compound; symmetry; system; method; remark; result
tetragonal Nb2 Ru3 Ti1; P4/mmm, no. 123; (110) surface plane, 8.6 Å thick; HSE06; -; density of states within about 0.2 eV of the Fermi energy 0.518 states/eV per atom
Y3PdCu2; P4/mmm; (110) surface, 9.7 Å film; PBEsol; -; E_vac − E_F 3.26 eV
SrAgCu2Sb2; P-3m1; (10-10) surface, 3.8 Å film; HISS; -; density of states within about 0.2 eV of the Fermi energy 0.326 states/eV per atom
Ga2Al2AsSb3; P-4m2; Zn substituting for Ga, 1 in 8; r2SCAN+D3(BJ)+SOC; doubtful: it includes the strain energy of another functional's geometry; energy of substitution 0.51 eV
orthorhombic Ca2 P1 Pt1; Amm2, no. 38; (010) surface plane, 6.4 Å thick; LDA; -; density of states within about 0.2 eV of the Fermi energy 0.597 states/eV per atom
In6As5Sb; P-1; Se substituting for As (site 2 of 3), 1 in 10; PBEsol; -; energy of substitution -0.92 eV
monoclinic Ni3 O6 Tl1; C2/m, no. 12; (010) surface plane, 16.9 Å thick; r2SCAN+rVV10; -; electron affinity (EA) 5.57 eV
orthorhombic Hf1 Pd4 Pt3; Immm, no. 71; -; SevenNet-l3i5 (machine-learned potential); without LO-TO splitting; highest-frequency Γ mode without LO–TO splitting 178 cm^-1
SrCuGe; P213; Pd substituting for Cu, 1 in 8; PBEsol; -; energy of substitution -0.97 eV
Bi3AsSe3; P21/m; (010) surface, 4.2 Å film; HSE06; -; theoretical minimum direct band gap 1.330 eV
monoclinic barium tellurate (BaTeO4); P2_1/c, no. 14; (001) surface plane, 6.8 Å thick; LAK; -; electron affinity (EA) 2.25 eV
monoclinic I3 Sb1 Zn3; Pm, no. 6; Bi-for-Sb substitution, on 1 of 4 sublattice sites; r2SCAN; -; "a-axis lattice constant 7.235 Å; b-axis lattice constant 4.421 Å; unit-cell parameter c 7.577 Å; average bond length at the dopant site (4 nearest neighbors) 2.621 Å; volume change per atom 0.952 %"